According to r²SCAN+rVV10, HNMe2 adsorbed on Si0.5Ge0.5(100)-(2×1), with one Cl on each dimer atom (not dissociated, surface concentration 0.82E14 cm-2) (remark: one random arrangement of the alloy; a bond of the surface opens) has a min. d(N–Ge), adsorbate N to surface Ge of 2.06 Å, a largest Δd(C-N) on adsorption of 0.038 Å, a largest Δd(C-H) on adsorption of -0.013 Å and a largest Δd(N-H) on adsorption of 0.011 Å.